Simulation summary

eta2-CuAl (C2/m) by r²SCAN -> bulk modulus B 127 GPa